Simulation summary

[DFT (r2SCAN)] cubic GaAs, Ga-on-As antisite next to a Te-for-As substitution (GaAs–TeAs): energy of the lowest-lying structure found with net charge -1 and pair distance 5.67 Å, referenced to the closest pair = 0.15 eV
[DFT (r2SCAN)] diamond-cubic Ge (#227), substitutional As next to substitutional In (AsGe–InGe): energy of the lowest-lying structure found with net charge 0 and pair distance 4.01 Å, referenced to the closest pair = 0.38 eV, energy of the lowest-lying structure found with net charge 0 and pair distance 4.71 Å, referenced to the closest pair = 0.44 eV, energy of the lowest-lying structure found with net charge 0 and pair distance 5.68 Å, referenced to the closest pair = 0.46 eV